{"compound": "bismuth iron oxide (BiFeO3)", "space_group": "R-3c, no. 167", "method": "r2SCAN", "ΔEf [eV per atom]": -1.4}